[rev-vdW-DF2] elementary step CCCH2CH2C(O)O* + * → CCCH2CHC(O)O* + H* on Ir(100) (remark: not checked against measurements): ΔrE for separately adsorbed species = 0.01 eV
[rev-vdW-DF2] step in which adsorbed cyclo[C(CH2)CCCHCH] gives up H to the Al-terminated ZrAl3(110) surface of the D0_23 phase, leaving cyclo[C(CH)CCCHCH]* (remark: not checked against measurements): ΔrE for separately adsorbed species = 0.18 eV
[RPBE//r²SCAN+rVV10] F-terminated Si0.5Ge0.5(100)-(2×1) surface with one F per dimer atom, etch step (*Ge)GeF3 → *GeF + GeF2(g) (GeF2 leaving; once the site has reacted with 2 F2), lateral cell area of 1.22 nm² (remark: r2SCAN+rVV10 missed its lab check on desorption; one random arrangement of the alloy; other bonds change too): reaction energy with the separated products as the final state = 0.19 eV, E_des of the gaseous product = -0.10 eV
[optB88-vdW//rev-vdW-DF2] hydrogen transfer to the surface (SiH3CH3* → SiH2CH3* + H*) on Si-terminated Mo3Si(110) with an initial Si adatom density of 8.9 nm⁻², simulation cell of 1.35 nm² in the surface plane (remark: not checked against measurements): ΔrE for separately adsorbed species = -0.81 eV
[rev-vdW-DF2//r²SCAN+rVV10] otherwise clean 2×1-reconstructed Si(001) surface, reaction SnCl3* → SnCl2* + Cl* (decomposition of an adsorbed fragment; the group's Cl moves to a surface Si atom that is three or more bonds from its site, and its Sn atom bonds to a surface Si atom that is three or more bonds from its site) at neighbouring atoms of two dimers in one row (Si-SnCl3 and Si-Cl), periodic cell with a 2.36 nm² cross section (remark: not checked against measurements; a state with two lone dangling bonds may have a lower, spin-polarized form; the surface rearranged as it relaxed): ΔE_rxn (product minus reactant energy) = -0.05 eV
[rev-vdW-DF2//r²SCAN+rVV10] bare TiO2-terminated tetragonal SrTiO3(001), etch step *TiF3 + HF(g) → *TiF3-F + H (on 1 O), where F is shared with Ti, Sr and Sr (HF splitting its H-F bond; once the site has reacted with 3 HF), lateral cell area of 1.21 nm² (remark: not checked against measurements; other bonds change too; the product isn't quite the equation's): energy of the product relative to the separated reactants = -1.43 eV
[rev-vdW-DF2] reaction Si2H6* → 2 SiH3* on Co/Si-terminated CoSi(100) precovered with 1.9 (Cp) per nm², simulation cell of 1.56 nm² in the surface plane (remark: not checked against measurements; it may split as it lands): ΔrE for separately adsorbed species = -0.36 eV
[RPBE//rev-vdW-DF2] reaction Al(iPr-amd)(C2H5)2* → Al(iPr-amd)(C2H5)* + C2H5* on Al/Cu-terminated θ-CuAl2(101), iPr-amd: N,N'-diisopropylacetamidinate (remark: this method puts whole depositions too far uphill): ΔrE for separately adsorbed species = -0.76 eV
[optB88-vdW//rev-vdW-DF2] elementary step HCOO* + * → HCO* + O* on Rh(100) (remark: not checked against measurements): ΔrE for separately adsorbed species = 0.06 eV
[optB88-vdW//rev-vdW-DF2] the reaction CN* → C* + N* on Ni/Si-terminated NiSi(111) (remark: not checked against measurements; the surface itself rearranges): ΔrE for separately adsorbed species = -0.02 eV
[optB88-vdW//rev-vdW-DF2] surface reaction SiI3CH3_ads → CH3_ads + SiI3_ads on Mo5Si3(110), Si termination (remark: not checked against measurements): ΔrE for separately adsorbed species = -0.92 eV
[rev-vdW-DF2 on r²SCAN+rVV10 geometries] glassy Al3O3N, reaction Al-O + HCl → Al-Cl + H-O of one molecule with one Al-O bond, one representative 1.76 Å bond, attacked Al coordinated by 2 O and 2 N, leaving O by 3 Al at 93° and 137° to that bond (remark: the same calculation in r2SCAN+rVV10 missed its lab check on reaction energies; a learned potential made the glass; other bonds change too; the search is unsure in glasses with a metal; the attacked bond doesn't fully break): energy of the product minus that of the free molecule plus the empty glass = 2.09 eV
[rev-vdW-DF2] dissociation step *HfH(NH2)Cl2 → *HfHCl2 + *NH2 on the (100) facet of HfN terminated by both Hf and N (remark: this method puts whole depositions too far uphill): ΔrE for separately adsorbed species = 1.24 eV
[RPBE//rev-vdW-DF2] dissociation of adsorbed SiHCl3 into SiHCl2* and Cl* on Si-terminated WSi2(112) (tetragonal phase) bearing 4.0 N(CH3)2 per nm², simulation cell of 1.24 nm² in the surface plane (remark: not checked against measurements): ΔrE for separately adsorbed species = 0.56 eV
[optB88-vdW//rev-vdW-DF2] CH2OH* dissociation to HCHO* + H* over ε-TaN(10-11) with N termination (remark: not checked against measurements): ΔrE for separately adsorbed species = -1.85 eV
[r²SCAN+rVV10] non-crystalline Si3N4 with surface concentrations [NH2] = 4.3 nm⁻² and [NH] = 4.3 nm⁻², etch step (*N)3SiF + HF(g) → (*N)2SiF2 + *NH (HF breaking the Si-N back bond, with a neighbouring group of the surface as the proton's relay), reacting Si: initial d(Si-F) = 1.61 Å, d(Si-N) = 1.74, 1.74, 1.75 Å, 1.74 Å bond broken, 1.16 nm² supercell (remark: not checked against measurements; its edge-sharing tetrahedra may be unusually reactive; one patch of a glass that a learned potential made; one site of one small amorphous model; the surface is metastable, as it has a lower form): energy change on forming the product from the separated reactants = -1.23 eV